Computed values

We ran LAK on AlBe (space group P-6m2) (at 12 gigapascals) and found that its volume is 11 Å^3/atom.
When SnHgLi₂ (space group F-43m) is calculated with PBEsol, the ρ × λ (directional average) is 41.73 10⁻¹⁶ Ω m².
When ordered Cd₀.₂Zn₀.₈Se (space group I-4m2) ([001] axis strained by -3%, remaining dimensions unchanged) is calculated with PBE, the ⟨d_NN⟩ is 2.483 angstrom, the distance from zinc to the closest atom in its first coordination shell is 2.463 angstrom and the longest Zn–X distance (X = first-shell neighbor) is 2.470 angstrom.
We ran PBE on NiPdSi₂ (space group P2₁) ((010) biaxial strain, ε = -0.5%) and found that its longest Pd–X distance (X = first-shell neighbor) is 3.079 angstrom and its (010) out-of-plane strain is 0.830 %.
When SnHgNi₆ (space group R-3m) is calculated with WC (remark: doubtful), the DOS within ~0.2 eV of E_F is 0.839 states/eV per atom.
We ran HSE06 on MgS (space group P6₃mc) and found that its calculated minimum direct band gap is 4.559 eV.
When CdTe (zinc blende, F-43m) is measured, the Debye temperature is 163 K (from elastic constants). When CdTe (zincblende, F-43m) is measured, the Poisson's ratio is 0.41, the longitudinal speed of sound is 3.4 km/s (300 K) and the transverse speed of sound is 1.7 km/s (300 K). We ran PBE+D3 on hexagonal CdTe and found that its stiffness matrix element C33 is 67.77 GPa, its stiffness matrix element C44 is 10.58 GPa, its Poisson's ratio (Hill) is 0.357, its longitudinal sound speed in the polycrystalline material is 3.129 km/s, its S-wave velocity of the polycrystalline material is 1.475 km/s and its elastic-constant Debye temperature T_D is 151.9 K.
We ran PBE+D3(BJ) on SnTiS₂Se₂ (space group Pm) (same cell size and shape as HfSnS₂Se₂) and found that its ⟨d_NN⟩ is 2.526 angstrom and its ⟨d_NN⟩ (Ti site, 6-fold coordination) is 2.541 angstrom.
When ordered Sc₀.₅Al₀.₅N (space group P4/mmm) is calculated with HSEsol, the calculated minimum direct band gap is 1.734 eV.
In the lab, SnO2 (P42/mnm) shows a band gap of 3.6 eV (bulk). When rutile SnO2 (space group P42/mnm) is calculated with LDA, the calculated energy band gap is 0.8 eV.
When IrSe2 (space group P-3m1) (+1.2% biaxial strain in the (0001) plane) is calculated with SCAN (remark: doubtful: it includes the strain energy of another functional's geometry), the E_strain is 4.537 meV atom⁻¹.
We ran PW91 on InGaP2 (space group Fdd2) (remark: doubtful: it includes the strain energy of another functional's geometry) and found that its relative energy E_rel (reference: Pmn21 ordering) is -5.737 meV atom⁻¹.
We ran PET-OMAD-S (machine-learned potential) on In₂Au₃Sb (space group C2/m) and found that its volume is 21 Å^3/atom.
We ran PBEsol on Mo₆LuS₈ (space group R-3) (remark: doubtful) and found that its DOS within ~0.4 eV of E_F is 0.270 states/eV per atom.
We ran PBE on c-BP ([111] axis strained by +3%, remaining dimensions unchanged) and found that its E_strain is 12.78 meV atom⁻¹ and its uniaxial stress (tension positive) is 11.27 GPa.
When an isolated sheet of SnSe₂ (in-plane strain: +0.5%, biaxial) is calculated with PBE (remark: without LO-TO splitting), the highest-frequency Γ mode without LO–TO splitting is 248 cm^-1.
We ran PBEsol on RuCo2Ni2Si10 (space group R3m) (+3% uniaxial strain along [1-100], other dimensions held) and found that its ⟨d_NN⟩ is 2.321 angstrom, its distance from cobalt to the closest atom in its first coordination shell is 2.269 angstrom and its longest Co–X distance (X = first-shell neighbor) is 2.379 angstrom.
We ran MACE-MPA-0+D3(BJ) (machine-learned potential) on CdCsP₃O₆ (space group R3) (remark: without LO-TO splitting) and found that its highest-frequency Γ mode without LO–TO splitting is 1024 cm^-1.
When PtHfS₄ (space group P2/m) ((001) biaxial strain, ε = +0.8%) is calculated with LDA (VWN), the orientationally averaged effective hole mass (harmonic average) is 0.559 m0.
We ran PBE+U on Ca8MnGe2O14 (space group Imm2) and found that its cell length a is 7.618 angstrom, its b is 17.77 angstrom and its lattice constant c is 5.380 angstrom.
We ran HSE06@PBE on a sheet of GeBrI (remark: doubtful) and found that its EA is 3.7 eV.
When Hf₁₁MgSi₈ (space group P4/m) is calculated with PET-OMat-S (machine-learned potential) (remark: without LO-TO splitting), the highest-frequency Γ mode without LO–TO splitting is 414 cm^-1.
When Cs2PdI6 (space group I4/mmm) (+0.5% biaxial strain in the (001) plane) is calculated with PBEsol, the (001) out-of-plane strain is -0.107 %.
When MoTiN₂ (space group P-3m1) (same cell size and shape as HfMoN₂) is calculated with LDA, the ⟨d_NN⟩ is 2.196 angstrom and the ⟨d_NN⟩ (Ti site, 6-fold coordination) is 2.188 angstrom.